Calculated properties

Q: What does RPBE//rev-vdW-DF2 give for decomposition of Zr(C2H5)I3* to ZrI3* + C2H5* on D0₂₃-structured (I4/mmm) ZrAl3(110) with Al termination?
A: The forward barrier E_a,fwd, referenced to the adsorbed reactant is 0.38 eV.

Task: estimate the r2SCAN+rVV10//rev-vdW-DF2 result for the reaction NiCp(NO)* → Ni(NO)* + (Cp)* on Ni-terminated δ-Ni2Si(100) (axes b < a < c) precovered with 4.8 I per nm² (1.05 nm² cell) (remark: the same calculation in rev-vdW-DF2 missed its lab check on clean surfaces' barriers; the saddle has no imaginary mode on a rigid slab).
Answer: forward barrier E_a,fwd, referenced to the adsorbed reactant 1.00 eV and E_a,app (from the gas-phase reactant) -0.79 eV

Task: estimate the optB88-vdW//rev-vdW-DF2 result for the surface reaction Hf(NH2)F_ads → Hf(NH)F_ads + H_ads on HfN(100), Hf/N termination (remark: the same calculation in rev-vdW-DF2 missed its lab check; the barrier may be too low, as DFT didn't follow the whole path).
Answer: forward barrier E_a,fwd, referenced to the adsorbed reactant 0.88 eV

Task: estimate the optB88-vdW//rev-vdW-DF2 result for OCCH2CC(O)O* dissociation into CH2CC(O)O* and CO* on Ir(100) (remark: the same calculation in rev-vdW-DF2 missed its lab check).
Answer: forward barrier E_a,fwd, referenced to the adsorbed reactant 0.73 eV

Q: What does rev-vdW-DF2 give for the reaction Ru(C2H5)Cp(CO)2* → Ru(cyclo[CCHCHCHCH])(C2H5)(CO)2* + H* on Ru(10-15) precovered with 4.1 C2H5 per nm² (surface cell area 1.69 nm²) (remark: this method missed its lab check on clean surfaces' barriers; the barrier may be far too high, as the path may not begin at the reactant's lowest pose)?
A: The forward barrier E_a,fwd, referenced to the adsorbed reactant is 0.65 eV.

Task: estimate the rev-vdW-DF2 result for the reaction Rh(acac)(cod)* → Rh(CH3C(O)CHC(CH2)O)(cod)* + H* on Rh(211) precovered with 11.2 H per nm² (1.78 nm² cell, acac: acetylacetonate, cod: 1,5-cyclooctadiene) (remark: this method missed its lab check on clean surfaces' barriers).
Answer: forward barrier E_a,fwd, referenced to the adsorbed reactant 0.56 eV

Task: estimate the optB88-vdW//rev-vdW-DF2 result for the bond-breaking step COOH* → CO* + OH* on C54-TiSi2(131) (a < b < c) terminated in Si/Ti (remark: the same calculation in rev-vdW-DF2 missed its lab check).
Answer: forward barrier E_a,fwd, referenced to the adsorbed reactant 0.43 eV

Q: What does RPBE//rev-vdW-DF2 give for dissociation of adsorbed SiHI3 into SiI3* and H* on Si-terminated Mo5Si3(110) (remark: it probably has a faster way to split; DFT didn't follow the whole path; the reactant is unbound in this method, so this means little)?
A: The forward barrier E_a,fwd, referenced to the adsorbed reactant is 0.42 eV.

Q: What does RPBE//rev-vdW-DF2 give for Al(C2H5)I* → AlI* + C2H5* on the Al/Cu-terminated θ-CuAl2(101) surface?
A: The forward barrier E_a,fwd, referenced to the adsorbed reactant is 0.90 eV.

Q: What does optB88-vdW//rev-vdW-DF2 give for Cl loss from SiCl2* to give SiCl* and Cl* on the Si-terminated (110) facet of Mo3Si already carrying 14.8 Si adatoms per nm² (surface cell area 1.35 nm²) (remark: the same calculation in rev-vdW-DF2 missed its lab check on clean surfaces' barriers; an adsorbed state may be short-lived; the layer has a lower arrangement that the search missed)?
A: The forward barrier E_a,fwd, referenced to the adsorbed reactant is 0.52 eV.

Task: estimate the optB88-vdW//rev-vdW-DF2 result for H transfer to the surface, Mo((CH3)3CN)2(N(CH3)2)2* → Mo(CH3C(CH2)(CH3)N)((CH3)3CN)(N(CH3)2)2* + H*, on the (110) surface of molybdenum carrying 5.7 preadsorbed CH3 per nm² (surface cell area 1.75 nm²) (remark: the same calculation in rev-vdW-DF2 missed its lab check on clean surfaces' barriers; getting through the layer probably has a higher barrier).
Answer: forward barrier E_a,fwd, referenced to the adsorbed reactant 1.03 eV and E_a,app (from the gas-phase reactant) -0.10 eV

Q: What does rev-vdW-DF2 give for the reaction AlH(iPr-amd)* → AlH* + iPr-amd* on Co(0001) (iPr-amd: N,N'-diisopropylacetamidinate) (remark: this method missed its lab check)?
A: The forward barrier E_a,fwd, referenced to the adsorbed reactant is 0.54 eV.

Task: estimate the rev-vdW-DF2 result for the reaction W(CH3)2(CH)* → W(CH3)(CH)* + CH3* on W(110) (remark: this method missed its lab check; an earlier saddle may be higher).
Answer: forward barrier E_a,fwd, referenced to the adsorbed reactant 0.53 eV

Q: What does rev-vdW-DF2 give for the reaction CoH(PF3)4* → CoH(PF3)3* + PF3* on Co/Si-terminated CoSi(100) precovered with 6.4 Cl per nm² (1.56 nm² cell) (remark: this method missed its lab check on clean surfaces' barriers)?
A: The forward barrier E_a,fwd, referenced to the adsorbed reactant is 1.34 eV and the E_a,app (from the gas-phase reactant) is 0.84 eV.

Task: estimate the rev-vdW-DF2 result for the reaction Pt(MeCp)(CH3)2* → Pt(MeCp)(CH3)* + CH3* on Si-terminated PtSi(011) (axes b < a < c) (remark: this method missed its lab check).
Answer: forward barrier E_a,fwd, referenced to the adsorbed reactant 0.56 eV

Q: What does r2SCAN+rVV10//rev-vdW-DF2 give for the reaction Al(N(CH3)2)(Me-amd)* → Al(Me-amd)* + N(CH3)2* on Al-terminated NiAl(100) (Me-amd: N,N'-dimethylacetamidinate) (remark: the same calculation in rev-vdW-DF2 missed its lab check)?
A: The forward barrier E_a,fwd, referenced to the adsorbed reactant is 1.15 eV.

Task: estimate the r2SCAN+rVV10//rev-vdW-DF2 result for dissociation of adsorbed Si2Cl6 into SiCl2SiCl3* and Cl* on Si-terminated NiSi2(111) bearing 5.2 CH2CHCH2 per nm² (surface cell area 1.15 nm²) (remark: the same calculation in rev-vdW-DF2 missed its lab check on clean surfaces' barriers; the surface itself rearranges; the layer has a lower arrangement that the search missed; the search may have missed a lower arrangement of the layer; the barrier may be too low, as DFT didn't follow the whole path).
Answer: forward barrier E_a,fwd, referenced to the adsorbed reactant 2.43 eV

Q: What does r2SCAN+rVV10//rev-vdW-DF2 give for the reaction AlH(CH3)I* → AlH(CH3)* + I* on Al/Cu-terminated η2-CuAl(001) (axes b < c < a) (remark: the same calculation in rev-vdW-DF2 missed its lab check)?
A: The forward barrier E_a,fwd, referenced to the adsorbed reactant is 0.36 eV and the E_a,app (from the gas-phase reactant) is -1.99 eV.

Task: estimate the r2SCAN+rVV10//rev-vdW-DF2 result for the C–H activation step C5H6(a) → C5H5(a) + H(a) on the Al-terminated (10-11) facet of Ni2Al3 (remark: the same calculation in rev-vdW-DF2 missed its lab check).
Answer: forward barrier E_a,fwd, referenced to the adsorbed reactant 0.82 eV and E_a,app (from the gas-phase reactant) -1.31 eV

Q: What does RPBE//rev-vdW-DF2 give for the reaction Ru(C6H6)(chd)* → Ru(chd)* + C6H6* on Al-terminated RuAl(100) precovered with 4.3 C2H5 per nm² (1.61 nm² cell, chd: 1,3-cyclohexadiene) (remark: the barrier may be too high, as the path starts above the reactants' lowest state; the saddle has no imaginary mode on a rigid slab; the reactant is unbound in this method, so this means little)?
A: The forward barrier E_a,fwd, referenced to the adsorbed reactant is 2.84 eV.

Task: estimate the r2SCAN+rVV10//rev-vdW-DF2 result for the SiHCl3* → SiCl3* + H* reaction on tmm-precovered (2.1 tmm/nm²) RuSi(110) of CsCl type with Ru/Si termination (0.97 nm² cell, tmm: trimethylenemethane) (remark: the same calculation in rev-vdW-DF2 missed its lab check on clean surfaces' barriers; it may split as it lands; a lower path may have been missed).
Answer: forward barrier E_a,fwd, referenced to the adsorbed reactant 0.05 eV

Task: estimate the optB88-vdW//rev-vdW-DF2 result for the surface reaction CHCHCCH* → CHCCH* + CH* on tetragonal MoSi2(110) (Mo/Si termination) (remark: the same calculation in rev-vdW-DF2 missed its lab check).
Answer: forward barrier E_a,fwd, referenced to the adsorbed reactant 1.55 eV

Q: What does r2SCAN+rVV10//rev-vdW-DF2 give for SiCl4(ads) → SiCl3(ads) + Cl(ads) on WSi2(112) (tetragonal, Si termination, O precoverage 2.4 nm⁻²) (surface cell area 1.24 nm²) (remark: the same calculation in rev-vdW-DF2 missed its lab check on clean surfaces' barriers; the layer rearranges into a lower form than its reference; the layer has a lower arrangement that the search missed; counts from the reactant's rearranged layer; the top may be too high, as its layer is in a higher form than the reactant's)?
A: The forward barrier E_a,fwd, referenced to the adsorbed reactant is 1.02 eV.

Q: What does RPBE//rev-vdW-DF2 give for the reaction Co(tmeda)* → Co(CH3N(CH3)CH2CHN(CH3)CH3)* + H* on Co/Si-terminated CoSi2(110) (tmeda: tetramethylethylenediamine)?
A: The forward barrier E_a,fwd, referenced to the adsorbed reactant is 0.69 eV.